Crystal & Space group & Case & Theory & Computed absorption onset offset E_onset − E_g [eV] & Index of refraction at 589 nm & Birefringence Δn at 589 nm \\
\hline
Li3Zn3Ti6O16 & P21 & gap: HSE06, wavelength: 589, thickness: 500 & an independent-particle absorption spectrum (r2SCAN+U, shifted to HSE06's gap) & 0.20 & 2.00 & 0.324 \\